In-Ga-Zn oxide (amorphous, 1:2:1 metal atomic ratio), Ga atom (neighbours O at 1.88, 1.89, 1.89, 1.92 and 2.24 Å; nearest metal Zn at 2.92 Å; 2.38 Å from the defect) at interstitial H (charge +1; as a hydroxyl; nearest metals Ga at 2.4 Å, Ga at 2.4 Å, Zn at 2.6 Å, Zn at 2.7 Å and In at 2.8 Å)
functional: r2SCAN ΔSCF
remark: not checked against measurements; a learned potential made the glass; without the cell's charged background, about 0.2 eV higher per unit of positive charge
Ga 2p core-level binding energy shift relative to the Ga average in the defect-free film: 0.48 eV

gallium phosphide (GaP), point defect As_{Ga}, charge -1, spin 1/2, about C3v symmetry, nucleus: P with 4 Ga at 2.36 Å, 5.91 Å from the atom with the most spin, mean of 6 alike
functional: DD-PBE0 on HSE06 geometries
remark: a mean over unlike nuclei or directions; the isotropic part lacks core polarization
isotropic hfcc a(³¹P): 21.3 MHz
axial hyperfine parameter b of phosphorus-31 (with A∥ = a + 2b): 1.33 MHz

monoclinic zirconia, (Ga_{Zr}–Ge_{Zr}) defect complex, charge 0, spin 1/2, about C1 symmetry, nucleus: Zr with 7 O at 2.09 to 2.25 Å, 3.36 Å from the atom with the most spin
functional: PBEsol on HSE06 geometries
remark: a lower, rearranged state exists; the isotropic part lacks core polarization
axial hyperfine parameter b of ⁹¹Zr (defined by A∥ = a + 2b): 0.24 MHz

wz-CdS (P6_3mc) with Al substituting on 6.25% of the Cd sites, 1.2×10²¹ cm⁻³, periodic array of neutral dopants, at the undoped r2SCAN+rVV10 lattice, no spin-orbit coupling
functional: TASK on r2SCAN geometries
remark: the same calculation in HSE06 missed its lab check
conduction-electron optical mass m_opt: 0.539 m_e
Drude plasma frequency: 1.79 eV

CH2C adsorbed on Si/Ti-terminated Ti5Si3(0001)
functional: rev-vdW-DF2
remark: the program warned about an electronic state; an adsorbed atom has sunk below the surface
C–H bond length in the adsorbate: 1.13 Å

aluminum nitride (AlN), (C_{N}–Ti_{Al}) defect complex, charge +1, spin 1/2, about C3v symmetry, nucleus: Al with 4 N at 1.89 to 1.90 Å, 2.97 Å from the atom with the most spin
functional: DD-PBE0 on HSE06 geometries
²⁷Al CQ: 1.43 MHz
spin-up minus spin-down electron count in the atom's Voronoi cell: -0.002 electrons

amorphous gallium-zinc oxide (1:5 Ga:Zn), O atom (bonded to 5 Zn; 2.42 Å from the defect) at an O vacancy holding one H (charge +1; as H on metal; the missing O was bonded to 4 Zn; nearest metals Zn at 1.9 Å, Zn at 2.0 Å, Zn at 2.0 Å, Zn at 2.4 Å and Zn at 3.1 Å)
functional: DFT-r2SCAN
remark: such values missed their lab check; a learned potential made the glass
¹⁷O C_Q: 1.50 MHz
EFG asymmetry parameter η: 0.62

SiC in P63mc, Si on C's site at the C core of the Frank partial of vacancy type, 4H polytype, Burgers vector 1/4[0001], line along ⟨11-20⟩, fault plane (0001), lowest core structure found, one defect per 12.3 Å of line
functional: DFT-r2SCAN
remark: this method missed its lab check in Si
binding energy to the dislocation in charge state 0 (positive = attractive): 4.33 eV
binding energy to the dislocation in charge state +1 (positive = attractive): 5.13 eV

the gas-phase insertion SiCl(CH3)3 + SiHCl → CH3Si(CH3)2SiHCl2
functional: r2SCAN-D4//ωB97X-D3(BJ)
remark: the same calculation in ωB97M-V missed its lab check on activation energies
enthalpy of the singlet transition state relative to the separated reactants at 298 K: -6.2 kJ mol⁻¹

zinc oxide (ZnO) in P6₃mc, wurtzite structure, in biaxial tension in (11-20), equal strains in the plane, free along its normal
functional: DFT-r2SCAN
volumetric strain under a biaxial strain of 12%: 15.0 %
volumetric strain under a biaxial strain of 13%: 16.8 %
volumetric strain under a biaxial strain of 13.5%: 17.6 %
volumetric strain under a biaxial strain of 14%: 18.8 %
volumetric strain under a biaxial strain of 14.2%: 19.5 %
volumetric strain under a biaxial strain of 14.5%: 20.1 %

4H-SiC:V (P63mc, 1.56% of Si sites, [V] = 7.6×10²⁰ cm⁻³), periodic array of neutral dopants, site beside 4 C (quasi-cubic), at the undoped r2SCAN lattice, site symmetry m, no spin-orbit coupling
functional: LAK on r2SCAN geometries
remark: not checked against measurements; another form is close in energy, and other methods may prefer it
dopant-induced shift of the lowest split conduction-band-edge level in the minority spin channel: -0.133 eV
spectral wt. (lowest CB-edge sublevel, minority spin): 36 %
ΔE_CBM (doped − undoped, 2nd-lowest sublevel, minority spin): -0.027 eV
spectral weight of the next-to-lowest minority-spin level formed by the splitting of the bottom of the conduction band: 29 %
doping shift of the third-lowest level of the split conduction-band edge in the minority-spin channel: 0.043 eV
minority-spin weight of the third-lowest level split from the CBM: 13 %

gallium arsenide (GaAs), point defect Fe_{Ga}, in its lowest form at each charge
functional: DFT-HSE06
acceptor ionization energy (0/−1): 0.34 eV
shift per unit pressure of the (0/-1) defect level measured from the valence band edge, ET − EV: 7 meV/GPa
linear pressure coefficient of E_CBM − ε(0/-1): 110 meV/GPa
experiment: GaAs (F-43m): defect level above the valence band 0.52 eV (for Fe, deep acceptor, Ga site)